The reaction BuSH → C4H9S* + H* (by C-H scission; BuSH = butanethiol) on bare Ru(0001) slab (simulation cell cross-section 1.01 nm²) was studied in RPBE//r²SCAN+rVV10 (remark: not checked against measurements), where its reaction energy (from the separated reactants to the adsorbed products, with the surface annealed) equals -0.45 eV.